Computed values

crystal & case & functional & shortest bond from adsorbate Al to surface Cu [Å] & shortest bond from adsorbate N to surface Cu [Å] & largest change in Al-N bond length on adsorption [Å] & largest change in C-N bond length on adsorption [Å] & largest change in C-H bond length on adsorption [Å] \\
\hline
Al(NEt2)3 adsorbed on bare Cu(111) & intact molecule, surface coverage 0.67 nm^-2 & r2SCAN+rVV10 & 2.58 & 2.17 & 0.122 & 0.028 & 0.012 \\